First-principles data

According to r2SCAN, tetragonal BaMg2AgGe (I4mm) has an imaginary part of the dielectric constant due to interband transitions at 3 eV of 11 and an imaginary part of the dielectric constant due to interband transitions at 5 eV of 4.9. According to r2SCAN, trigonal K3CdNp2O9 (P-3m1) has a net magnetization of 0.00 μB/atom.